According to ωB97M-V/SMD//B3LYP-D4, water attack on Si(OH)3-F with Si–F bond rupture in aqueous media (2 additional explicit water molecules, pure water, associative mechanism) (remark: this method missed its lab check) has a Gibbs energy of the reactant complex relative to the separated reactants (25 °C) of 9.1 kJ/mol, a Gibbs energy of the first transition state relative to the separated reactants (Si-O forms, 25 °C) of 37.6 kJ/mol, a Gibbs energy of the first intermediate relative to the separated reactants (adduct, 25 °C) of 36.8 kJ/mol, a Gibbs energy of the second intermediate relative to the separated reactants (adduct, 25 °C) of 65.8 kJ/mol, a Gibbs energy of the third transition state relative to the separated reactants (Si-F breaks and 2 H transfers, 25 °C) of 78.1 kJ/mol and a Gibbs energy of the product complex relative to the separated reactants (25 °C) of 36.8 kJ/mol.
At the LC-ωPBE-D3(BJ)/SMD//B3LYP-D4 level, HF cleavage of Si-C in SiF3-CH2OH(aq), a cluster model of a low-κ film as made or after plasma (plus 3 explicit H2O, etchant conc. 1 M, proceeding associatively) (remark: this method missed its lab check) shows a Gibbs energy of the reactant complex relative to the separated reactants (25 °C) of 24.8 kJ/mol, a Gibbs energy of the first transition state relative to the separated reactants (Si-F forms and 2 H transfers, 25 °C) of 33.4 kJ/mol, a Gibbs energy of the intermediate relative to the separated reactants (adduct, 25 °C) of -3.9 kJ/mol, a Gibbs energy of the second transition state relative to the separated reactants (Si-O forms, Si-C breaks and 3 H transfers, 25 °C) of 121.9 kJ/mol and a Gibbs energy of the product complex relative to the separated reactants (25 °C) of -107.7 kJ/mol.
At the ωB97M-V/C-PCM//B3LYP-D4 level, GeH(SiH3)2-H + H2O2 + HF in water, oxidation at the Ge-H bond (cluster model of SiGe) (concerted oxidation pathway, 3 extra explicit waters, 1 mol L⁻¹ pre-associated etchant) (remark: this method missed its lab check) shows a Gibbs energy of the reactant complex relative to the separated reactants (25 °C) of 37.0 kJ/mol and a Gibbs energy of the product complex relative to the separated reactants (25 °C) of -334.0 kJ/mol.
According to PBE0-D3(BJ)/SMD//B3LYP-D4, the oxidation of the Ge–Si linkage in the SiGe model compound GeH2F–SiH3 with AcOOH in H2O (extra explicit H2O: 3, etchant: 1 mol/L, reaction type: multistep oxidation) (remark: this method missed its lab check) has a Gibbs energy of the reactant complex relative to the separated reactants (25 °C) of 24.2 kJ/mol, a Gibbs energy of the first transition state relative to the separated reactants (Si-O forms, 25 °C) of 83.9 kJ/mol, a Gibbs energy of the intermediate relative to the separated reactants (with the bond whole, 25 °C) of 69.9 kJ/mol, a Gibbs energy of the second transition state relative to the separated reactants (Ge-O forms, Ge-Si breaks, O-O breaks and H transfer, 25 °C) of 78.0 kJ/mol and a Gibbs energy of the product complex relative to the separated reactants (25 °C) of -408.3 kJ/mol.
According to LC-ωPBE-D3(BJ)/SMD//B3LYP-D4, hydrolytic Si–Cl bond cleavage by aqueous acid (H3O⁺) in the Si(SiH3)3–Cl cluster model of halogen-etched Si (microsolvated with 1 extra H2O, 1 mol·L⁻¹ etchant, adduct-free direct route) (remark: this method missed its lab check; with so few waters the separated reactants lie too high, so the etchant seems too reactive) has a Gibbs energy of the reactant complex relative to the separated reactants (25 °C) of 34.3 kJ/mol.
At the r²SCAN-D4/SMD//B3LYP-D4 level, Ge-Si bond oxidation by H2O2 + HCl in water (SiGe, cluster model GeH(SiH3)2-SiH3) (concerted oxidation pathway, 3 extra explicit waters, 1 mol L⁻¹ pre-associated etchant) (remark: this method missed its lab check) shows a Gibbs energy of the reactant complex relative to the separated reactants (25 °C) of 33.8 kJ/mol, a Gibbs energy of the transition state relative to the separated reactants (Ge-O forms, Si-O forms, Ge-Si breaks, O-O breaks and 2 H transfers, 25 °C) of 93.5 kJ/mol and a Gibbs energy of the product complex relative to the separated reactants (25 °C) of -398.1 kJ/mol.
According to LC-ωPBE-D3(BJ)/SMD//B3LYP-D4, the aqueous AlF2(H2O)-NHAl(OH)2(H2O) + HF reaction (Al–N cleavage, AlN cluster model) (3 extra explicit H2O, [etchant] = 1 M, incoming ligand coordinates to the metal first) (remark: this method missed its lab check; includes the metal's uptake of water; the metal may hold too few waters; forms with a further bridge, which can be much lower, were left out) has a Gibbs energy of the reactant complex relative to the separated reactants (25 °C) of -20.3 kJ/mol, a Gibbs energy of the first transition state relative to the separated reactants (Al-F forms, 25 °C) of 4.5 kJ/mol, a Gibbs energy of the intermediate relative to the separated reactants (with the bond whole and a new group other than water on the metal, 25 °C) of -38.4 kJ/mol, a Gibbs energy of the second transition state relative to the separated reactants (Al-N breaks and H transfer, 25 °C) of 10.8 kJ/mol and a Gibbs energy of the product complex relative to the separated reactants (25 °C) of -96.0 kJ/mol.
At the LC-ωPBE-D3(BJ)/SMD//B3LYP-D4 level, Ge–Si bond scission in aqueous GeH3-SiH3, a molecular model of SiGe, by H2O with the aid of NH3 (adduct-free direct pathway, 1 M etchant, 3 added explicit waters) (remark: this method missed its lab check) shows a Gibbs energy of the reactant complex relative to the separated reactants (25 °C) of 27.6 kJ/mol, a Gibbs energy of the intermediate relative to the separated reactants (with the bond broken and a new group on the center, 25 °C) of 147.8 kJ/mol, a Gibbs energy of the second transition state relative to the separated reactants (H transfer, 25 °C) of 151.7 kJ/mol and a Gibbs energy of the product complex relative to the separated reactants (25 °C) of 29.3 kJ/mol.
According to LC-ωPBE-D3(BJ)/SMD//B3LYP-D4, the aqueous oxidation of the Si-H bond of SiH(SiH3)(OH)-H (a cluster model of silicon) by H2O2 (3 further explicit waters, etchant at 1 mol/L, multistep oxidation) (remark: this method missed its lab check) has a Gibbs energy of the reactant complex relative to the separated reactants (25 °C) of 26.5 kJ/mol, a Gibbs energy of the intermediate relative to the separated reactants (adduct, 25 °C) of 78.1 kJ/mol, a Gibbs energy of the second transition state relative to the separated reactants (H-O forms, Si-H breaks, O-O breaks and H transfer, 25 °C) of 140.1 kJ/mol and a Gibbs energy of the product complex relative to the separated reactants (25 °C) of -424.8 kJ/mol.
According to DLPNO-CCSD(T)/CBS//B3LYP-D4 plus ωB97M-V/SMD solvation, the wet-chemical step in which aqueous OH⁻ breaks the Si-Cl bond on post-halogen-etch silicon (modeled as the cluster Si(SiH3)3-Cl) (no additional explicit waters, 1 M etchant, direct pathway without adduct formation) (remark: this method missed its lab check; with so few waters the separated reactants lie too high, so the etchant seems too reactive) has a Gibbs energy of the reactant complex relative to the separated reactants (25 °C) of 19.0 kJ/mol and a Gibbs energy of the product complex relative to the separated reactants (25 °C) of -121.9 kJ/mol.
At the DLPNO-CCSD(T)/CBS//B3LYP-D4 plus ωB97M-V/SMD solvation level, acid hydrolysis of the Si–Ge bond in the SiGe cluster model SiH3-GeH3 by aqueous H3O⁺ (adduct-free direct pathway, 1 M etchant, 3 added explicit waters) (remark: this method missed its lab check; probably too high, as the hydronium must stay beside the bond) shows a Gibbs energy of the reactant complex relative to the separated reactants (25 °C) of 35.8 kJ/mol, a Gibbs energy of the transition state relative to the separated reactants (Si-O forms, Si-Ge breaks and 2 H transfers, 25 °C) of 171.4 kJ/mol and a Gibbs energy of the product complex relative to the separated reactants (25 °C) of -9.1 kJ/mol.
At the PBE0-D3(BJ)/SMD//B3LYP-D4 level, the aqueous cleavage of the B-O bond of B(OH)F-OSi(OH)3 (a cluster model of borosilicate glass) by two HF (3 further explicit waters, etchant at 1 mol/L, its parts already together, associative path) (remark: this method missed its lab check) shows a Gibbs energy of the reactant complex relative to the separated reactants (25 °C) of 16.3 kJ/mol, a Gibbs energy of the first transition state relative to the separated reactants (B-F forms and H transfer, 25 °C) of 41.1 kJ/mol, a Gibbs energy of the intermediate relative to the separated reactants (adduct, 25 °C) of -11.4 kJ/mol and a Gibbs energy of the product complex relative to the separated reactants (25 °C) of -29.0 kJ/mol.
According to r²SCAN-D4/SMD//B3LYP-D4, the reaction of HF and H3O⁺ with Ge(GeH3)3-GeH3 in water breaking the Ge-Ge bond (cluster model of Ge) (3 additional explicit solvent waters, etchant standard state 1 mol/L, etchant pieces together from the start, dissociative) (remark: this method missed its lab check) has a Gibbs energy of the reactant complex relative to the separated reactants (25 °C) of 31.1 kJ/mol, a Gibbs energy of the first transition state relative to the separated reactants (Ge-Ge breaks and 2 H transfers, 25 °C) of 163.6 kJ/mol, a Gibbs energy of the intermediate relative to the separated reactants (with the bond broken and nothing in its place, 25 °C) of 129.9 kJ/mol, a Gibbs energy of the second transition state relative to the separated reactants (Ge-F forms and 2 H transfers, 25 °C) of 129.9 kJ/mol and a Gibbs energy of the product complex relative to the separated reactants (25 °C) of 48.8 kJ/mol.
At the ωB97M-V/C-PCM//B3LYP-D4 level, the Al-O bond-breaking step in wet etching of Al2O3 (modeled by the Al(OH)F(H2O)-OAl(OH)2(H2O) cluster) by liquid water (model with 3 extra explicit waters, bond hydrolysis in pure water) (remark: this method missed its lab check; includes the metal's uptake of water; the metal may hold too few waters; forms with a further bridge, which can be much lower, were left out) shows a Gibbs energy of the reactant complex relative to the separated reactants (25 °C) of -37.4 kJ/mol and a Gibbs energy of the product complex relative to the separated reactants (25 °C) of -22.6 kJ/mol.
According to PBE0-D3(BJ)/SMD//B3LYP-D4, the aqueous cleavage of the Ga-As bond of Ga(OH)2(H2O)-AsH2 (a cluster model of GaAs) by HF (no further explicit waters, etchant at 1 mol/L, a path on which the metal first binds the new group) (remark: this method missed its lab check; includes the metal's uptake of water; the metal may hold too few waters) has a Gibbs energy of the reactant complex relative to the separated reactants (25 °C) of -16.7 kJ/mol, a Gibbs energy of the first transition state relative to the separated reactants (Ga-F forms, Ga-O breaks and H transfer, 25 °C) of 21.1 kJ/mol, a Gibbs energy of the first intermediate relative to the separated reactants (with the bond whole and a new group other than water on the metal, 25 °C) of -41.2 kJ/mol, a Gibbs energy of the second transition state relative to the separated reactants (2 H transfers, 25 °C) of 36.4 kJ/mol, a Gibbs energy of the second intermediate relative to the separated reactants (with the bond whole and a new group other than water on the metal, 25 °C) of -15.6 kJ/mol and a Gibbs energy of the product complex relative to the separated reactants (25 °C) of -13.7 kJ/mol.
According to PBE0-D3(BJ)/SMD//B3LYP-D4, H3PO4 attack on cyclic SiF2O(SiH2O) (a molecular model of strained SiO2) in aqueous solution with cleavage of the Si–O bond at SiF2-O (plus 3 explicit H2O, etchant conc. 1 M, proceeding associatively) (remark: this method missed its lab check) has a Gibbs energy of the reactant complex relative to the separated reactants (25 °C) of 22.2 kJ/mol, a Gibbs energy of the first intermediate relative to the separated reactants (adduct, 25 °C) of -13.8 kJ/mol, a Gibbs energy of the second transition state relative to the separated reactants (2 H transfers, 25 °C) of -14.2 kJ/mol, a Gibbs energy of the second intermediate relative to the separated reactants (adduct, 25 °C) of -32.1 kJ/mol, a Gibbs energy of the third transition state relative to the separated reactants (Si-O forms and H transfer, 25 °C) of 19.5 kJ/mol and a Gibbs energy of the third intermediate relative to the separated reactants (adduct, 25 °C) of -15.7 kJ/mol.
According to PBE0-D3(BJ)/SMD//B3LYP-D4, the aqueous cleavage of the Si-C bond of SiF3-CH2Si(OH)3 (a cluster model of SiC or SiCO) by OH⁻ (3 further explicit waters, etchant at 1 mol/L, associative path) (remark: this method missed its lab check) has a Gibbs energy of the reactant complex relative to the separated reactants (25 °C) of -14.8 kJ/mol, a Gibbs energy of the first transition state relative to the separated reactants (2 Si-O bonds form and H transfer, 25 °C) of 42.7 kJ/mol, a Gibbs energy of the intermediate relative to the separated reactants (adduct, 25 °C) of -7.9 kJ/mol, a Gibbs energy of the second transition state relative to the separated reactants (Si-C breaks and H transfer, 25 °C) of 77.1 kJ/mol and a Gibbs energy of the product complex relative to the separated reactants (25 °C) of -146.8 kJ/mol.
At the LC-ωPBE-D3(BJ)/SMD//B3LYP-D4 level, the oxidative attack of ClO⁻ on the Si–Si bond of the Si(SiH3)(OH)2–SiH3 cluster model of Si in water (etchant conc. 1 M, single-step oxidation, 3 added explicit H₂O) (remark: this method missed its lab check) shows a Gibbs energy of the reactant complex relative to the separated reactants (25 °C) of 14.9 kJ/mol, a Gibbs energy of the transition state relative to the separated reactants (2 Si-O bonds form, Si-Si breaks and O-Cl breaks, 25 °C) of 48.2 kJ/mol and a Gibbs energy of the product complex relative to the separated reactants (25 °C) of -503.3 kJ/mol.
At the ωB97M-V/C-PCM//B3LYP-D4 level, the aqueous oxidation of the Si-H bond of Si(OSiH3)2(SiH3)-H (a cluster model of silicon's native oxide) by peracetic acid with HF (3 extra explicit H2O, preassociated etchant at 1 mol/L, multistep oxidation) (remark: this method missed its lab check) shows a Gibbs energy of the reactant complex relative to the separated reactants (25 °C) of 36.8 kJ/mol, a Gibbs energy of the first transition state relative to the separated reactants (Si-O forms and H transfer, 25 °C) of 73.7 kJ/mol, a Gibbs energy of the intermediate relative to the separated reactants (adduct, 25 °C) of 74.6 kJ/mol, a Gibbs energy of the second transition state relative to the separated reactants (H-O forms, Si-H breaks, O-O breaks and 2 H transfers, 25 °C) of 112.6 kJ/mol and a Gibbs energy of the product complex relative to the separated reactants (25 °C) of -434.8 kJ/mol.
At the PBE0-D3(BJ)/SMD//B3LYP-D4 level, the aqueous cleavage of the Zn-O bond of Zn(OH)(H2O)2-OZn(OH)(H2O)2 (a cluster model of an oxide of In, Ga, Zn or Sn, such as IGZO or ITO) by acid hydrolysis with H3O⁺ (3 additional explicit water molecules, 1 M etchant, hydrolysis) (remark: this method missed its lab check; includes the metal's uptake of water; the metal may hold too few waters; forms with a further bridge, which can be much lower, were left out) shows a Gibbs energy of the reactant complex relative to the separated reactants (25 °C) of -47.9 kJ/mol and a Gibbs energy of the transition state relative to the separated reactants (Zn-O breaks, 25 °C) of -11.7 kJ/mol.
According to r²SCAN-D4/SMD//B3LYP-D4, the aqueous-phase reaction of HF plus HCl with the low-k SiCOH model cluster Si(CH3)(OH)2–OSi(OH)3 that breaks the Si–O bond (extra explicit H2O: 3, etchant: 1 mol/L, preassociated, mechanism: associative) (remark: this method missed its lab check) has a Gibbs energy of the reactant complex relative to the separated reactants (25 °C) of 4.6 kJ/mol, a Gibbs energy of the first transition state relative to the separated reactants (Si-F forms and 2 H transfers, 25 °C) of 41.0 kJ/mol, a Gibbs energy of the first intermediate relative to the separated reactants (adduct, 25 °C) of 33.3 kJ/mol, a Gibbs energy of the second transition state relative to the separated reactants (H transfer, 25 °C) of 39.9 kJ/mol, a Gibbs energy of the second intermediate relative to the separated reactants (adduct, 25 °C) of 38.3 kJ/mol and a Gibbs energy of the product complex relative to the separated reactants (25 °C) of -6.2 kJ/mol.
At the ωB97M-V/C-PCM//B3LYP-D4 level, HF2⁻/NH4⁺ etching of the Si-H bond of SiF3-H in water (extra explicit H2O: 3, etchant: 1 mol/L, preassociated, mechanism: associative) (remark: this method missed its lab check) shows a Gibbs energy of the reactant complex relative to the separated reactants (25 °C) of 31.7 kJ/mol, a Gibbs energy of the first intermediate relative to the separated reactants (adduct, 25 °C) of 15.1 kJ/mol, a Gibbs energy of the second transition state relative to the separated reactants (Si-F forms, 25 °C) of 24.1 kJ/mol, a Gibbs energy of the second intermediate relative to the separated reactants (adduct, 25 °C) of 6.8 kJ/mol, a Gibbs energy of the third intermediate relative to the separated reactants (adduct, 25 °C) of -16.4 kJ/mol and a Gibbs energy of the fourth transition state relative to the separated reactants (Si-F forms and H transfer, 25 °C) of 9.3 kJ/mol.
According to r²SCAN-D4/SMD//B3LYP-D4, the Si-Ge bond-breaking step in wet etching of SiGe (modeled by the SiH2(GeH3)-GeH3 cluster) by liquid water (cluster-continuum, 1 added explicit waters, pure H2O, direct pathway without adduct intermediate) (remark: this method missed its lab check) has a Gibbs energy of the reactant complex relative to the separated reactants (25 °C) of 21.5 kJ/mol, a Gibbs energy of the transition state relative to the separated reactants (Si-O forms, Si-Ge breaks and H transfer, 25 °C) of 136.5 kJ/mol and a Gibbs energy of the product complex relative to the separated reactants (25 °C) of -28.7 kJ/mol.
According to ωB97M-V/SMD//B3LYP-D4, the aqueous cleavage of the Si-C bond of Si(OH)2-CH2 in the ring Si(OH)2CH2(SiH2CH2)2 (a cluster model of SiC or SiCO) by HF (plus 3 explicit H2O, etchant conc. 1 M, proceeding associatively) (remark: this method missed its lab check) has a Gibbs energy of the reactant complex relative to the separated reactants (25 °C) of 23.4 kJ/mol, a Gibbs energy of the first transition state relative to the separated reactants (Si-F forms and 2 H transfers, 25 °C) of 89.2 kJ/mol, a Gibbs energy of the intermediate relative to the separated reactants (adduct, 25 °C) of 77.1 kJ/mol, a Gibbs energy of the second transition state relative to the separated reactants (Si-C breaks and 2 H transfers, 25 °C) of 169.9 kJ/mol and a Gibbs energy of the product complex relative to the separated reactants (25 °C) of -82.8 kJ/mol.